First-principles data

CdZnSiS$_{4}$ (I$\bar{4}$) / r²SCAN / formation energy -0.8 eV per atom
Mg$_{8}$Ti$_{4}$O$_{7}$N$_{5}$ (C2/m) / r²SCAN / magnetic moment 0.0 μB per atom
CoGa$_{4}$(11$\bar{2}$3) slab (R$\bar{3}$m), no spin / r²SCAN / surface energy 1.0 J/m²
lead tellurite (PbTeO$_{3}$) (P4$_{1}$), temperature: 300 / Boltzmann equation in r2SCAN / mean lattice thermal conductivity in r2SCAN at 300 K 0.71 W/(m K) / lattice thermal conductivity in its worst direction at 300 K by the Boltzmann equation in r2SCAN 0.69 W/(m K) / ratio of the best direction's lattice thermal conductivity to the worst's at 300 K by the Boltzmann equation in r2SCAN 1.08 / mean width of the phonons, as a share of their frequency, at 300 K by the Boltzmann equation in r2SCAN 6.75 % / share of the lattice thermal conductivity that is tunnelling between modes at 300 K by the Boltzmann equation in r2SCAN 41.62 %